FeNaSe2 (I-42d, tetragonal)
functional: r²SCAN+rVV10
crystal density: 3.81 g cm⁻³
formation energy ΔEcp relative to the most competing phases: 32 meV/atom
atomization energy per atom: 3.60 eV per atom